{"compound": "α-cristobalite SiO2(101) with 4.9 single silanols per nm²", "system": "reaction Y-O-H* + SiMe3(NMe2) → Y-O-SiMe3* + HNMe2 (next cycle's ligand exchange; following O-H* + YCp3 → O-Y(C5H5)2* + CpH and then O-Y(C5H5)2* + H2O → O-Y(C5H5)(OH)* + CpH and then O-Y(C5H5)(OH)* + H2O → O-Y(OH)2* + CpH; the grafted Y is bonded to three O and one OH of the surface), 1.63 nm² cell", "method": "RPBE//r2SCAN+rVV10", "remark": "r2SCAN+rVV10 missed its lab check on barriers; a barrierless path may exist; a surface group had already gained or lost an atom, unlike in the equation; the reference surface relaxed to a lower form; the starting fragment isn't quite the equation's", "reaction barrier with respect to the adsorbed initial state [eV]": 1.44, "E_TS relative to the separated reactants [eV]": 1.51, "reverse barrier from the adsorbed products [eV]": 2.02, "largest energy rise from any state to any later state along the reaction coordinate, including product desorption [eV]": 1.51}
{"compound": "monoclinic HfO2(001) after amination, with bridge-bonded NH2 at 3.8 nm⁻² and bridge-bonded OH at 3.8 nm⁻²", "system": "O atom (in C7H5CoO2; bonded to C, and to Hf of the surface) of reacted CoCp(CO)2 (turned into C7H7CoNO2 (with NH2 from the slab, on Hf)), surface coverage 0.95 nm⁻²", "method": "r2SCAN ΔSCF on r2SCAN+rVV10 geometries", "remark": "not checked against measurements; the surface is metastable, as it has a lower form; other products may be lower", "core-level O 1s binding-energy shift (relative to O bonded to C in gaseous CoCp(CO)2) [eV]": -1.95, "initial-state part of the O 1s shift (relative to O bonded to C in gaseous CoCp(CO)2) [eV]": -0.65, "final-state (screening) part of the O 1s shift (relative to O bonded to C in gaseous CoCp(CO)2) [eV]": -1.30}
{"compound": "V diffusion in bulk hcp Ru", "method": "r2SCAN meta-GGA", "remark": "this method missed its lab check", "E_m of the substitutional V–Ru vacancy pair [eV]": 2.15}
{"compound": "orthorhombic Hf0.5Zr0.5O2(100)/amorphous SiO2 stack", "system": "Zr atom (bonded to 6 O at 1.98 to 2.41 Å; 7.3 Å from the defect's centre; 1.5 Å into the orthorhombic Hf0.5Zr0.5O2 from the interface) at an O vacancy with added H (charge +3; 1.4 Å into the amorphous SiO2 from the interface) in a stack", "method": "HSE06 ΔSCF", "remark": "atoms' shifts narrowly missed their lab check; one small model of the interface; the alloy is an ordered stand-in; includes a wider rearrangement of the stack; atoms move off their sites; the passivant doesn't stay bonded at the defect", "Zr 3d core-level shift vs. the average line in pristine orthorhombic Hf0.5Zr0.5O2 [eV]": 0.95}
{"compound": "perovskite SrZrO3 supercell of 8 formula units with 2 Sr replaced by Y and another 1 Sr removed", "system": "lowest in energy of the configurations tested, no applied stress, space group Pm, referred to pseudocubic axes a ≤ b ≤ c", "method": "r2SCAN+rVV10", "remark": "this method missed its lab check", "soft-mode frequency along the a axis [cm-1]": 85, "frequency of the soft mode polarized along b [cm-1]": 230, "frequency of the soft mode polarized along c [cm-1]": 231, "soft-mode fraction of the ionic dielectric constant along a": 0.18, "relative weight of the soft mode in the phonon part of the permittivity (E ∥ b)": 0.33, "relative contribution of the soft mode to the lattice dielectric constant along c": 0.14}
{"compound": "cubic Y2O3", "system": "zirconium-on-yttrium substitution next to a silicon-on-yttrium substitution (Zr_Y–Si_Y), charge +1, spin 1/2, on the Y site with 6 O at a mean 2.28 Å and the Y site with 6 O at a mean 2.28 Å, about C1 symmetry, nucleus: Si with 4 O at 1.66 to 1.69 Å, part of the defect, 3.84 Å from the atom with the most spin", "method": "r2SCAN on HSE06 geometries", "remark": "this charge is never the stable one; the isotropic part lacks core polarization", "isotropic ²⁹Si hyperfine parameter A_iso [MHz]": -23.5, "²⁹Si anisotropic HFCC A_aniso (A∥ = A_iso + 2A_aniso) [MHz]": -0.91}
{"compound": "wurtzite AlN", "space_group": "P63mc", "system": "Mg on Al's site next to a vacancy of Al, charge -1, spin 3/2, about Cs symmetry, nucleus: N with 3 Al at 1.84 Å, 3.23 Å from the atom with the most spin", "method": "HSE06 hybrid DFT", "spin-up minus spin-down p occupation in the atom's PAW sphere [electrons]": 0.239}
{"compound": "interstitial H in non-crystalline In-Ti oxide of metal ratio In:Ti = 5:1", "system": "number of atoms: 155, sample index: 3, Fermi level: CBM, reference: ½H2", "method": "r2SCAN meta-GGA", "remark": "a learned potential made the glass; the activation energy is too high, to judge by measurements on In-Ga-Zn oxides", "sum of the lowest formation energy and the long-range migration barrier, charge +1 [eV]": 0.20}
{"compound": "beta-Ga2O3", "space_group": "C2/m", "system": "S on O's site, on the O site with 3 Ga neighbours at a mean 1.91 Å, net spin 1 μB at charge +3 and 0 μB at charge +2", "method": "DD-r2SCAN", "remark": "one charge is never the lowest (negative U); the host also self-traps holes; such barriers missed their lab check, and real ones can be far lower", "classical hole capture barrier at charge +2 from the configuration coordinate diagram [eV]": 0.00, "E_b (Marcus), hole capture, q = +2 [eV]": 0.00}
{"compound": "CH3 on the Si-terminated IrSi(011) surface (axes b < a < c) with a precoverage of 19.1 Ir per nm²", "system": "1.57 nm² of surface per periodic cell", "method": "r2SCAN+rVV10//rev-vdW-DF2", "remark": "the same calculation in rev-vdW-DF2 missed its lab check on clean surfaces; an adsorbed state may be short-lived", "energy of adsorption (negative = exothermic) [eV]": -2.57, "adsorption energy penalty vs. the clean surface (positive = weaker binding) [eV]": 0.15}
{"compound": "Al8SbAs7", "space_group": "F-43m", "system": "Ta on Al's site, an ordered alloy, on the 16e site with 4 As neighbours at a mean 2.48 Å, in the growth that favours it most, with chemical potentials relative to the elements of -0.38 eV for Ta and -0.37 eV for Al", "method": "r2SCAN with HSE06 band edges", "remark": "the defect may not keep this charge in a larger cell; not checked against measurements", "formation energy at the VBM for charge state -1 [eV]": 4.69}
{"compound": "HfO2/SiO2 gate stack on Si0.5Ge0.5(001) biaxially strained to Si", "system": "model's 9 O atoms bonded to two Hf and one Si in the amorphous HfO2 in a stack", "method": "PBEsol on HSE06 geometries", "remark": "atoms' shifts narrowly missed their lab check; one small model of the interface; the alloy is an ordered stand-in; includes this model's interface dipole", "mean ΔE_B(O 1s) (initial state, relative to mean E_B inside amorphous SiO2 on the channel top surface) [eV]": 0.18, "minimum initial-state ΔBE(O 1s) vs. the interior average of the amorphous SiO2 on top of the channel [eV]": -0.25, "upper end of the range of initial-state oxygen 1s XPS shifts from the mean peak position inside the amorphous SiO2 covering the channel's top face [eV]": 0.41}